First-principles data

Formula & Space group & Functional & Permittivity at 633 nm (ε1) & Permittivity at 633 nm (ε2) \\
\hline
ScZr₂B₆ & P6/mmm & DFT-r2SCAN & 9.2 & 16 \\